DFT results

* AlHg2AgS4 (I-42m, No. 121), compare: mixture: BEEF-vdW BEEF-vdW formation energy -0.393 eV per atom, σ(ΔEf) over the BEEF-vdW ensemble 0.142 eV per atom, spread of ΔE = E − E(competing-phase mixture) 28 meV per atom, ensemble fraction with E < E(competing-phase mixture) 16 %
* Au5Pd7 (C2/m, No. 12), compare: mixture: BEEF-vdW BEEF-vdW formation energy -0.053 eV per atom, σ(ΔEf) over the BEEF-vdW ensemble 0.017 eV per atom, spread of ΔE = E − E(competing-phase mixture) 1 meV per atom, ensemble fraction with E < E(competing-phase mixture) 0.00 %